Simulation summary

With rev-vdW-DF2, we obtain for gaseous ZrC10H30N6Si, the monomer of Zr2(C6H18N4Si)2(NMe2)4 (C6H18N4Si has SMILES CN(C)[Si]([N-2])(N(C)C)N(C)C) (from the crystal with space group C2/c, 2 formula units per primitive cell) a magnitude of the molecular dipole of 3.63 D and a lowest normal-mode frequency (harmonic) of 18 cm-1.
Calculations on gaseous CdO (name: cadmium monoxide) with ωB97M-V without VV10//ωB97X-D3(BJ) (remark: spin-contaminated) yield a permanent dipole moment (PDM) of 3.22 D.
Calculations on gaseous TaI4 with PBE0-D3(BJ) yield a dipole moment of the molecule, μ of 0.00 D, an energy of the highest-lying occupied molecular orbital of -5.52 eV, a calculated HOMO-LUMO energy gap of 2.07 eV, an E$_{ZPE}$ of 6.5 kJ/mol, a S°_298 of 441 J/(mol K) and a strongest IR band position (harmonic) of 228 cm-1.
Calculations on gaseous MgCp(iBu) with PBE0-D3(BJ) yield a dipole moment of the molecule, μ of 0.30 D, an energy of the highest-lying occupied molecular orbital of -6.39 eV, a calculated HOMO-LUMO energy gap of 6.04 eV, an E$_{ZPE}$ of 535.2 kJ/mol, a S°_298 of 441 J/(mol K) and a strongest IR band position (harmonic) of 801 cm-1.
Calculations on the F + Sr system (two neutral atoms in free space) (sign convention: + for a positive Sr end, state: lowest found) with scalar-relativistic r2SCAN yield a μ(R = 0.15 Å) of 0.75 D, a μ(R = 0.2 Å) of 0.65 D, a μ(R = 0.25 Å) of -0.13 D, a μ(R = 0.3 Å) of 0.19 D, a μ(R = 0.35 Å) of 2.42 D and a μ(R = 0.4 Å) of 2.80 D.
With scalar-relativistic r2SCAN, we obtain for the Fe + Zr system (two neutral atoms in free space) (sign convention: + for a positive Zr end, state: lowest found) a μ(R = 0.6 Å) of 0.69 D, a μ(R = 0.7 Å) of -0.10 D, a μ(R = 0.8 Å) of 0.43 D, a μ(R = 0.9 Å) of 1.13 D, a μ(R = 1 Å) of 1.46 D and a μ(R = 1.1 Å) of 1.59 D.
Calculations on gaseous B(CH2)(CH3)2 with ωB97X-D3(BJ) yield an electric dipole magnitude of 0.38 D.
Calculations on the Ca + Cd system (two neutral atoms in free space) (sign convention: + for a positive Cd end, state: lowest found) with scalar-relativistic r2SCAN yield a μ(R = 2 Å) of -1.70 D, a μ(R = 2.2 Å) of -1.73 D, a μ(R = 2.4 Å) of -1.91 D, a μ(R = 2.6 Å) of 0.97 D, a μ(R = 2.8 Å) of 0.69 D and a μ(R = 3 Å) of 0.43 D.
With ωB97M-V without VV10//ωB97X-D3(BJ), we obtain for gaseous FeBr2(CO)4 (name: dibromotetracarbonyliron) a permanent dipole moment (PDM) of 0.00 D.
Calculations on gaseous HfCl3(NSi2H6) (name: trichloro(disilylamido)hafnium) with ωB97M-V without VV10//ωB97X-D3(BJ) yield a permanent dipole moment (PDM) of 2.47 D.
Calculations on gaseous Hf(OSiH2OSiH2OH)(CH3O)2Cp with ωB97X-D3(BJ) yield an electric dipole magnitude of 2.19 D.
With PBE0-D3(BJ), we obtain for gaseous Hf(NMe2)3(OCH2CF3) a dipole moment of the molecule, μ of 1.82 D, an energy of the highest-lying occupied molecular orbital of -6.10 eV, a calculated HOMO-LUMO energy gap of 5.77 eV, an E$_{ZPE}$ of 764.0 kJ/mol, a S°_298 of 669 J/(mol K) and a strongest IR band position (harmonic) of 2970 cm-1.
Calculations on the Be + Cl system (two neutral atoms in free space) (sign convention: + for a positive Cl end, state: lowest found) with scalar-relativistic r2SCAN yield a μ(R = 1.3 Å) of 1.09 D, a μ(R = 1.4 Å) of 0.79 D and a μ(R = 1.5 Å) of 0.44 D.
With PBE0-D3(BJ), we obtain for gaseous SnH2(thf) (thf: tetrahydrofuran) a dipole moment of the molecule, μ of 4.44 D, an energy of the highest-lying occupied molecular orbital of -5.66 eV, a calculated HOMO-LUMO energy gap of 4.67 eV, an E$_{ZPE}$ of 342.9 kJ/mol, a S°_298 of 396 J/(mol K) and a strongest IR band position (harmonic) of 1659 cm-1.
Calculations on gaseous Sb(OH)2 with PBE0-D3(BJ) yield a dipole moment of the molecule, μ of 0.24 D, an energy of the highest-lying occupied molecular orbital of -5.68 eV, a calculated HOMO-LUMO energy gap of 3.16 eV, an E$_{ZPE}$ of 66.7 kJ/mol, a S°_298 of 320 J/(mol K) and a strongest IR band position (harmonic) of 3876 cm-1.
With scalar-relativistic r2SCAN, we obtain for the Sc + Se system (two neutral atoms in free space) (sign convention: + for a positive Se end, state: lowest found) a μ(R = 0.25 Å) of 0.48 D, a μ(R = 0.3 Å) of 0.30 D, a μ(R = 0.35 Å) of -0.30 D, a μ(R = 0.4 Å) of -0.22 D, a μ(R = 0.45 Å) of -3.69 D and a μ(R = 0.5 Å) of -2.36 D.
With ωB97M-V without VV10//ωB97X-D3(BJ), we obtain for gaseous RhH2F (name: fluorodihydridorhodium) (remark: a species has a lower, rearranged form) a permanent dipole moment (PDM) of 3.84 D.
Calculations on gaseous GeMe3(iBu) with PBE0-D3(BJ) yield a dipole moment of the molecule, μ of 0.12 D, an energy of the highest-lying occupied molecular orbital of -7.56 eV, a calculated HOMO-LUMO energy gap of 7.29 eV, an E$_{ZPE}$ of 608.4 kJ/mol, a S°_298 of 476 J/(mol K) and a strongest IR band position (harmonic) of 837 cm-1.
Calculations on gaseous CrOBr2 (name: dibromooxochromium) with ωB97M-V without VV10//ωB97X-D3(BJ) yield a permanent dipole moment (PDM) of 0.42 D.
Calculations on the K + Se system (two neutral atoms in free space) (sign convention: + for a positive Se end, state: lowest found) with scalar-relativistic r2SCAN yield a μ(R = 0.2 Å) of -0.54 D, a μ(R = 0.25 Å) of -1.26 D, a μ(R = 0.3 Å) of -2.79 D, a μ(R = 0.35 Å) of -3.45 D, a μ(R = 0.4 Å) of -3.99 D and a μ(R = 0.45 Å) of -1.18 D.
With scalar-relativistic r2SCAN, we obtain for an isolated pair of neutral Fe and Co atoms (lowest electronic state found, positive if the Co end is positive) a μ(R = 0.6 Å) of -0.21 D, a μ(R = 0.7 Å) of -0.82 D, a μ(R = 0.8 Å) of -0.47 D, a μ(R = 0.9 Å) of -0.79 D, a μ(R = 1 Å) of -0.04 D and a μ(R = 1.1 Å) of -0.05 D.
With ωB97M-V without VV10//ωB97X-D3(BJ), we obtain for gaseous GeH (name: germylidyne radical) a permanent dipole moment (PDM) of 0.26 D.
With ωB97X-D3(BJ), we obtain for gaseous NiCl2 an electric dipole magnitude of 0.01 D.
With ωB97M-V without VV10//ωB97X-D3(BJ), we obtain for gaseous [GaF3]2 (name: gallium trifluoride dimer) a permanent dipole moment (PDM) of 0.00 D.